DFT results

orthorhombic BaLi3 (space group No. 47) was studied in r2SCAN, where its energy of formation equals 0.0 eV/atom. Within HSE06, beta-molybdenum monoboride ((010) biaxial strain, ε∥ = +1%, ε⊥ = 0) (remark: without LO-TO splitting) is found to have a top optical phonon of 661 cm-1. tetragonal PdCu3 (space group No. 139) was studied in HSE06 (remark: without LO-TO splitting), where its top optical phonon equals 230 cm-1. Within HSE06, MgYIn2O (space group P4/mmm) is found to have a volume of 22 Å³/atom. Within HSE06, Sc2InGaN4 (space group Cmmm) (+3.6% biaxial strain in the (100) plane) is found to have a calculated smallest direct gap of 0.973 eV. Within HSE03, rhombohedral MgCd2InPd6Si2 (space group No. 160) is found to have a calculated band gap of 0.0 eV. Within HSE06, tetragonal ordered Ge0.25Si0.75 (space group No. 115) (+4.5% shear, axes [100] and [001]) is found to have a calculated smallest direct gap of 1.056 eV. rhombohedral AlB4N5 (space group No. 160) was studied in PBEsol, where its elastic constant C13 equals 93.65 GPa, its elastic constant C33 equals 869.3 GPa, its elastic constant C44 equals 178.7 GPa, its Poisson's ratio (Hill average) equals 0.200, its Vickers hardness (empirical estimate) equals 36.55 GPa and its longitudinal speed of sound in a polycrystal equals 13.68 km/s. Within LDA, cubic Ta3Ru (space group No. 223) is found to have an energy of formation of -0.2 eV/atom. Within PBEsol, δ-AuSn (space group No. 194) is found to have a density of states within about 0.2 eV of the Fermi level of 0.321 states/eV per atom, a mean Fermi velocity of 11.41 10⁵ m/s, a Drude plasma energy (mean over directions) of 7.367 eV, a Drude plasma energy (in the basal plane) of 7.586 eV, a Drude plasma energy (along c) of 6.908 eV and a resistivity times mean free path, ρλ (mean over directions) of 10.91 10⁻¹⁶ Ω m². Within SOGGA11, tetragonal Al6P5As (space group No. 115) is found to have a hole mass (harmonic mean over directions) of 0.333 m_e, a shear modulus (Hill average) of 39.41 GPa, a Young's modulus (Hill average) of 102.7 GPa, an elastic constant C11 of 148.3 GPa and an elastic constant C12 of 42.60 GPa. RaAuTeF (space group P4/nmm) was studied in r2SCAN, where its mean electron mass equals 0.31 m_e.